DFT results

Ir3Pt (space group Pmmn), (010) surface, 7.7 Å film / PBEsol / avg. NN distance rNN: 2.650 Å / slab thickness between the outermost nuclei: 5.759 Å / minimum interatomic distance: 2.625 Å
rhombohedral Cs2O (cesium oxide) (space group R-3m), (11-20) surface, 4.3 Å thick / PBE / avg. NN distance rNN: 2.655 Å / slab thickness between the outermost nuclei: 2.707 Å / minimum interatomic distance: 2.655 Å
V2RuCoSi2 (space group Pmn21), (100) surface, 5.5 Å film / PBE / avg. NN distance rNN: 2.323 Å / slab thickness between the outermost nuclei: 4.307 Å / minimum interatomic distance: 2.157 Å
In (space group Im-3m), (111) surface, 8.8 Å film / PBE / avg. NN distance rNN: 3.237 Å / slab thickness between the outermost nuclei: 7.323 Å / minimum interatomic distance: 3.205 Å
wurtzite cadmium sulfide (11-20) (space group P6_3mc), 6.3 Å thick / PBE / avg. NN distance rNN: 2.501 Å / slab thickness between the outermost nuclei: 4.430 Å / minimum interatomic distance: 2.468 Å
fct PtCo (101), 8.7 Å thick / PBE / avg. NN distance rNN: 2.567 Å / slab thickness between the outermost nuclei: 6.552 Å / minimum interatomic distance: 2.512 Å
Zn2C (space group P42/mnm), (001) surface, 6.6 Å film / r2SCAN / avg. NN distance rNN: 1.953 Å / slab thickness between the outermost nuclei: 4.715 Å / minimum interatomic distance: 1.896 Å
TaN (tantalum nitride), (11-20)-cut slab, approximately 7 Å thick, with Nb on the outermost Ta sites / PBEsol / avg. NN distance rNN: 2.137 Å / distance between the outermost atomic planes: 5.686 Å / first-neighbor distance from a substitutional site to the film's host atoms: 2.055 Å
alpha-cristobalite SiO2 (space group P41212), (100) surface, 7.5 Å film / PBEsol / avg. NN distance rNN: 1.633 Å / slab thickness between the outermost nuclei: 4.602 Å / minimum interatomic distance: 1.627 Å
InP (indium phosphide), (110)-cut slab, approximately 10 Å thick, with N on the outermost P sites / PBEsol / avg. NN distance rNN: 2.326 Å / distance between the outermost atomic planes: 7.439 Å / first-neighbor distance from a substitutional site to the film's host atoms: 2.143 Å
orthorhombic InCdAg (110) (space group Fmmm), 4.7 Å thick / LDA / avg. NN distance rNN: 2.775 Å / slab thickness between the outermost nuclei: 3.625 Å / minimum interatomic distance: 2.729 Å
orthorhombic NbTa2CN2 (010) (space group Amm2), 4.6 Å thick / PBE / avg. NN distance rNN: 2.010 Å / slab thickness between the outermost nuclei: 3.717 Å / minimum interatomic distance: 1.973 Å
cubic K2SiF6 (space group Fm-3m), (110) surface, 8.6 Å film / r2SCAN / avg. NN distance rNN: 1.931 Å / slab thickness between the outermost nuclei: 7.916 Å / minimum interatomic distance: 1.672 Å
cubic YN (yttrium nitride) (space group Fm-3m), (001) surface, 7.2 Å thick / LDA / avg. NN distance rNN: 2.327 Å / slab thickness between the outermost nuclei: 4.692 Å / minimum interatomic distance: 2.308 Å
trigonal SnPb2S2Se (11-20) (space group P3m1), 4.3 Å thick / PBE / avg. NN distance rNN: 2.713 Å / slab thickness between the outermost nuclei: 2.190 Å / minimum interatomic distance: 2.638 Å
wurtzite boron nitride (11-20), 3.8 Å thick / PBEsol / avg. NN distance rNN: 1.458 Å / slab thickness between the outermost nuclei: 2.525 Å / minimum interatomic distance: 1.415 Å
HfTiSi2 (space group R-3m), (11-20) surface, 7.6 Å film / PBEsol / avg. NN distance rNN: 2.545 Å / slab thickness between the outermost nuclei: 6.206 Å / minimum interatomic distance: 2.339 Å
CdZrCSe (space group P3m1), (11-20) surface, 8.0 Å film / PBE / avg. NN distance rNN: 2.300 Å / slab thickness between the outermost nuclei: 6.088 Å / minimum interatomic distance: 2.083 Å
rhombohedral Al2CTe (11-20) (space group R3m), 9.1 Å thick / PBEsol / avg. NN distance rNN: 2.104 Å / slab thickness between the outermost nuclei: 8.451 Å / minimum interatomic distance: 1.855 Å
monoclinic BiSbN2F2 (space group C2/c), 2D form, 1 ML / PBE+D3(BJ) / avg. NN distance rNN: 2.090 Å / distance between the outermost atomic planes: 4.748 Å / lattice parameter along the a axis: 5.543 Å / unit-cell parameter b: 5.576 Å
trigonal AlIn2P3 (11-20) (space group P3m1), 4.1 Å thick / PBE / avg. NN distance rNN: 2.413 Å / slab thickness between the outermost nuclei: 2.681 Å / minimum interatomic distance: 2.310 Å
tetragonal WSi2 (space group I4/mmm), (101) surface, 6.0 Å film / PBE / avg. NN distance rNN: 2.554 Å / slab thickness between the outermost nuclei: 4.735 Å / minimum interatomic distance: 2.546 Å
theta-alumina (100) (space group C2/m), 11.6 Å thick / PBE / avg. NN distance rNN: 1.807 Å / slab thickness between the outermost nuclei: 9.747 Å / minimum interatomic distance: 1.770 Å
face-centered cubic cadmium (001), 6.8 Å thick / PBE / avg. NN distance rNN: 3.191 Å / slab thickness between the outermost nuclei: 4.555 Å / minimum interatomic distance: 3.191 Å
monoclinic Cu3Ag2Ni (100) (space group C2/m), 15.9 Å thick / PBEsol / avg. NN distance rNN: 2.554 Å / slab thickness between the outermost nuclei: 14.74 Å / minimum interatomic distance: 2.468 Å
trigonal ordered Mg0.5Zn0.5O (11-20) (space group P3m1), 8.2 Å thick / PBE / avg. NN distance rNN: 1.941 Å / slab thickness between the outermost nuclei: 6.618 Å / minimum interatomic distance: 1.880 Å
NbW (space group Cmmm), (100) surface, 11.2 Å film / PBEsol / avg. NN distance rNN: 2.698 Å / slab thickness between the outermost nuclei: 9.538 Å / minimum interatomic distance: 2.621 Å
triclinic Zr3Se2S4 (space group P-1), 2D form, 2 layers thick / r2SCAN+D3(BJ) / avg. NN distance rNN: 2.589 Å / distance between the outermost atomic planes: 9.239 Å / mean spacing of neighbouring layers: 6.017 Å
rhombohedral ScAlO3 (scandium aluminate) (space group R3c), (11-20) surface, 10.1 Å thick / PBEsol / avg. NN distance rNN: 1.897 Å / slab thickness between the outermost nuclei: 9.196 Å / minimum interatomic distance: 1.811 Å
orthorhombic Mo2WSi6 (001) (space group C222), 13.2 Å thick / PBE / avg. NN distance rNN: 2.522 Å / slab thickness between the outermost nuclei: 11.12 Å / minimum interatomic distance: 2.443 Å
monoclinic ordered LiGa0.5Al0.5O2 (010) (space group C2/m), 4.3 Å thick / PBE / avg. NN distance rNN: 1.877 Å / slab thickness between the outermost nuclei: 2.963 Å / minimum interatomic distance: 1.748 Å
trigonal ordered In0.25Ga0.75P (11-20) (space group P3m1), 9.9 Å thick / PBE / avg. NN distance rNN: 2.382 Å / slab thickness between the outermost nuclei: 8.769 Å / minimum interatomic distance: 2.311 Å